Computed values

## amorphous silicon boron lithium aluminum oxide (B/(Si+B+Li+Al) = 0.22, Li/(Si+B+Li+Al) = 0.18, Al/(Si+B+Li+Al) = 0.1)
r2SCAN+rVV10 results
remark: a learned potential made the glass
mean bond length: 1.656 angstrom
formation energy per atom (E_form): -2.84 eV/atom

## amorphous boron silicon calcium oxide (Si/(B+Si+Ca) = 0.39, Ca/(B+Si+Ca) = 0.17)
r2SCAN+rVV10 results
remark: a learned potential made the glass
mean bond length: 1.755 angstrom
formation energy per atom (E_form): -2.84 eV/atom

## amorphous Si54Mg40B6 oxynitride with 35% N
r2SCAN+rVV10 results
remark: a learned potential made the glass
mean bond length: 1.850 angstrom
formation energy per atom (E_form): -2.26 eV/atom